## MgBeSi2N4 (I-4)
DFT (r2SCAN) results
formation energy: -1.3 eV per atom

## manganese tin carbide Mn6Sn2C (No. 225)
DFT (r2SCAN) results
net magnetic moment: 0.0 μB per atom

## Cs2SnGeBr6 (R3), (01-15) surface
r²SCAN+rVV10 results
surface energy: 0.2 J/m²

## ScRu2OsAlSi3 (No. 2)
DFT (r2SCAN) results
volume: 15 Å³ per atom

## PdGeO3 (Pmma)
DFT (r2SCAN) results
density: 5.81 g/cm³
cohesive energy: 4.48 eV/atom

## Mg2Ni3Pt (Cmcm), (011) surface
DFT (r2SCAN) results
work function: 4.1 eV

## InTi2OTe2 (P4/mmm)
DFT (r2SCAN) results
mean surface energy of the equilibrium shape: 0.28 J/m²
share of the equilibrium shape on its main form of face: 63 %
flatness of the equilibrium shape: 4.64
elongation of the equilibrium shape: 1
sphericity of the equilibrium shape: 0.65
formation energy of a 5 nm particle: -1.251 eV per atom

## rubidium scandium double tungstate (No. 13)
r²SCAN+rVV10 results
volume: 14 Å³ per atom

## vaterite-type gadolinium orthoborate (No. 15)
DFT (r2SCAN) results
shear modulus: 95 GPa
Young's modulus: 241 GPa

## HfPd2Hg (P4/nmm)
r²SCAN+rVV10 results
bulk modulus: 131 GPa

## MgBe3S4 (I-42m)
hybrid DFT (HSE06) results
net magnetic moment: 0.0 μB per atom

## La5YSc3Al6HfO23N (No. 5)
hybrid DFT (HSE06) results
volume: 13 Å³ per atom